First-principles data

compound & space group & method & remark & formation energy [eV per atom] \\
\hline
InGa$_{5}$B$_{2}$P$_{8}$ & R3m, #160 & MS-PBEl & doubtful: it includes the strain energy of another functional's geometry & -0.18 \\